- filled beta-Mn-type Mo3Pd2N, (001) surface, 6.8-Å-thick slab: r²SCAN+SOC D(E) averaged from about 0.2 eV below to about 0.2 eV above E_F 0.701 states/eV per atom
- ordered In0.6Ga0.4As0.6Sb0.4 (#44), (010) surface, 8.7-Å-thick slab: BEEF-vdW (remark: doubtful: it includes the strain energy of another functional's geometry) E_surf 0.43 J/m2
- V4CrMn3 (P4/mmm), W substituting for Cr, 1 in 4: r2SCAN meta-GGA cell length a 2.874 angstrom, lattice parameter c 11.55 angstrom, doped-site bond distance d_avg, averaged over the 8 nearest neighbours 2.548 angstrom, per-atom volume change ΔV/V_0 1.455 %
- ZrAuIn (P63mc): HISS computed E_gap 0.00 eV
- Sc3PdO (#63), (110) surface, 6.4-Å-thick slab: r2SCAN meta-GGA computed E_gap 0.00 eV
- ScIrGa (#189): HSE06 hybrid DFT D(E) averaged from about 0.2 eV below to about 0.2 eV above E_F 0.502 states/eV per atom
- Ca3Ag2 (#127), (100) surface, 4.0-Å-thick slab: r²SCAN+SOC E_surf 0.72 J/m2
- FrLuSe2 (#166), (11-20) surface, 4.1-Å-thick slab: HSE06 hybrid DFT mean nearest-neighbour distance 2.967 angstrom, slab thickness d between the centres of the outermost atoms 2.989 angstrom, shortest interatomic distance 2.690 angstrom